amorphous In-Ga oxide (In:Ga = 1:5), O atom (neighbours Ga at 1.82 Å (which has 5 O), Ga at 1.85 Å (5 O)), defect-free, quenched sample 5, 1 eV broadening, energy scale calibrated to ZnO's measured peak by r2SCAN with half a core hole (remark: not checked against measurements; a learned potential made the glass) -> peak cross-section of the O K-edge absorption (1st of 3 peaks) 1.32 Mb, peak cross-section of the O K-edge absorption (2nd of 3 peaks) 0.83 Mb, peak cross-section of the O K-edge absorption (3rd of 3 peaks) 0.58 Mb
amorphous oxide of Ga and Zn in the atomic ratio 1:1, O atom (neighbours Ga at 1.83 Å (which has 4 O), Ga at 1.85 Å (4 O), Zn at 2.05 Å (4 O)), defect-free quenched configuration #3, spectral broadening 1 eV, measured ZnO peak used as the energy calibration standard by r2SCAN with half a core hole (remark: not checked against measurements; a learned potential made the glass) -> peak cross-section of the O K-edge absorption (1st of 2 peaks) 1.10 Mb, peak cross-section of the O K-edge absorption (2nd of 2 peaks) 1.23 Mb